DFT results

Crystal; Space group; Case; Method; Result
MnGa₂; P-1; -; r2SCAN meta-GGA; volume 15.1 Å³ per atom
LaIr₃B; Cm; (001) face; r2SCAN meta-GGA; Ead (intact N₂, r2SCAN) -1.84 eV
TiSiS; I4/mmm; -; r2SCAN meta-GGA; formation energy -0.97 eV/atom
K8Sr9Sn7HCl38F; P1; -; r2SCAN+rVV10; "modulus of rigidity 13 GPa; Young modulus 34 GPa"